Simulation summary

At the r2SCAN level, Al2CS (I-42d) shows a bulk modulus of 121 GPa.
At the r2SCAN+rVV10 level, AlNa3Te3 (Cmce, no. 64) shows a bulk modulus of 21 GPa.
According to r2SCAN, Cu2ZnSiTe4 (Pc) has a bulk modulus of 56 GPa.
According to r2SCAN+U, AlFeNa2O4 (I-4, no. 82) has a bulk modulus of 77 GPa.
According to r2SCAN, Ru2SmSi2 (P21/m, no. 11) has a bulk modulus of 165 GPa.
According to r2SCAN+rVV10, NdSb (Fm-3m) has a bulk modulus of 62 GPa.
At the r2SCAN level, Ni2MoTa3 (Fmm2, no. 42) shows a bulk modulus of 240 GPa.
According to r2SCAN, TbFe4P12 (Im-3) has a bulk modulus of 167 GPa.
According to r2SCAN, GeNb3S6 (P63/mcm, no. 193) has a bulk modulus of 69 GPa.
At the r2SCAN+rVV10 level, In4Zn5As4Te5 (Imm2, no. 44) shows a bulk modulus of 55 GPa.
According to r2SCAN+rVV10, Ti3Tl4S14 (C2/c, no. 15) has a bulk modulus of 27 GPa.
Experiment gives GaAs (cubic, F-43m) a bulk modulus of 75 GPa. According to r2SCAN, GaAs (gallium monoarsenide) (P42/mnm, no. 136) has a bulk modulus of 64 GPa.
According to r2SCAN, NiFeAs (Pm, no. 6) has a bulk modulus of 140 GPa.
At the r2SCAN level, RhSc2Y (Pnma, no. 62) shows a bulk modulus of 70 GPa.
At the r2SCAN level, Ga3Ni2CoGe (R-3m, no. 166) shows a bulk modulus of 141 GPa.
At the r2SCAN level, AlScB2O6 (C2/c, no. 15) shows a bulk modulus of 233 GPa.